{"formula": "a-InGaZnO₄ obtained at a quenching rate of 270 K ps⁻¹", "case": "O atom (bonded to 1 In, 2 Ga and 1 Zn; 2.51 Å from the defect) at an O vacancy holding two H (charge 0; as two H on metals; the missing O was bonded to 2 In and 2 Zn; nearest metals Zn at 1.8 Å, Zn at 2.0 Å, In at 2.2 Å, Ga at 3.4 Å and Ga at 3.5 Å)", "xc": "LAK on r²SCAN geometries", "remark": "such values missed their lab check; a learned potential made the glass; includes a lasting rearrangement of the glass", "¹⁷O NMR quadrupolar coupling parameter C_Q [MHz]": 2.28}